compound & system & theory & remark & result \\
\hline
p(2×2)-reconstructed Si(100) slab (initially adsorbate-free, tilted dimers) with H added at a surface density of 10.2 nm⁻² & recoil ejection of H from the surface, kick along the outward normal to the H atom, which has 1 H-Si bond to the surface and is outermost, 1.18 nm² cell at 0 K & r2SCAN+rVV10 on r2SCAN geometries & the same calculation in r2SCAN missed its lab check on differences between elements' cohesive energies & energy to remove a neutral H atom to infinity without relaxation 3.51 eV \\
initially bare monoclinic HfO2(-111), then modified (O replaced by S: 3.1 per nm²) & recoil ejection of HfS from the surface, kick along the outward normal to the group HfS as a whole with ligands that it shared with its neighbours, which has 4 Hf-O, 1 Hf-S and 1 S-Hf bonds to the surface and whose Hf lies 1.48 Å below the highest atom, 1.31 nm² cell at 0 K & DFT-r2SCAN & not checked against measurements & E$_{removal}$ (neutral HfS to infinite separation, unrelaxed) 17.65 eV \\